BN (P-6m2); MACE-MPA-0 (machine-learned potential) (remark: doubtful: it includes the strain energy of another functional's geometry); formation energy: -1.33 eV atom⁻¹; vs observed: BN (phase not stated): formation enthalpy = -254.1 kJ/mol (298 K)
Na3AlGeSe (Ima2); PBEsol+D3(BJ) (remark: doubtful: it includes the strain energy of another functional's geometry); formation energy: -0.49 eV atom⁻¹